Simulation summary

SnMgCu2S4 (I-42m), neutral vacancy on the magnesium sublattice by r2SCAN => vacancy-induced change in total magnetic moment 0.00 μB
IrSbSe4 (C2/m) by r2SCAN+rVV10 => enthalpy of formation -0.21 eV per atom
Ga4CdSb4Se (Cm) by r2SCAN+rVV10 => mean atomic volume 28.4 A^3/atom
ScPdSn (P-62c), (10-12) surface by r2SCAN => surface energy 1.20 J m-2